Simulation summary

r2SCAN meta-GGA predicts that CdP$_{4}$O$_{11}$ [P$\bar{1}$] has a P–O nearest-neighbor distance of 1.45 Å and a Cd–O nearest-neighbor distance of 2.22 Å.
r2SCAN meta-GGA gives NbNi [R-3m] a NN Ni–Ni separation of 2.40 Å, a Nb–Ni nearest-neighbor distance of 2.55 Å and a NN Nb–Nb separation of 2.61 Å.
r2SCAN meta-GGA gives Ca2Au3Si [Cm] an Au–Si nearest-neighbor distance of 2.48 Å and a Ca–Au nearest-neighbor distance of 3.05 Å.
r2SCAN+U gives UBrF$_{2}$ [Cmcm] a U–F nearest-neighbor distance of 2.45 Å and a U–Br nearest-neighbor distance of 3.04 Å.
r2SCAN meta-GGA predicts that Ni3Cu [Cmmm] has a NN Ni–Ni separation of 2.40 Å and a NN Cu–Cu separation of 2.42 Å.
r2SCAN meta-GGA gives Ru4Al3Ge [Pmmm] a Ru–Al nearest-neighbor distance of 2.54 Å and a Ru–Ge nearest-neighbor distance of 2.54 Å.
r2SCAN+rVV10 predicts that LuNa$_{3}$At$_{6}$ [C2] has a Lu–At nearest-neighbor distance of 3.08 Å and a Na–At nearest-neighbor distance of 3.21 Å.
r2SCAN+U predicts that V$_{4}$KO$_{10}$ [Cm] has a V–O nearest-neighbor distance of 1.58 Å and a K–O nearest-neighbor distance of 2.74 Å.
r2SCAN+U predicts that Pr3Mn2Sb3O14 [R-3m] has a Sb–O nearest-neighbor distance of 1.94 Å, a Mn–O nearest-neighbor distance of 2.00 Å and a Pr–O nearest-neighbor distance of 2.37 Å.
r2SCAN+rVV10 predicts that Co2AuTa4Se12 [C2/m] has a Co–Se nearest-neighbor distance of 2.36 Å, an Au–Se nearest-neighbor distance of 2.50 Å and a Ta–Se nearest-neighbor distance of 2.50 Å.
r2SCAN+rVV10 gives La$_{6}$Ge$_{2}$NS [P2$_{1}$/c] a La–N nearest-neighbor distance of 2.56 Å, a La–S nearest-neighbor distance of 2.91 Å and a La–Ge nearest-neighbor distance of 3.10 Å.
r2SCAN meta-GGA gives CsAsIF$_{3}$ [C2/m] an As–F nearest-neighbor distance of 1.77 Å, a Cs–F nearest-neighbor distance of 3.12 Å and an As–I nearest-neighbor distance of 3.31 Å.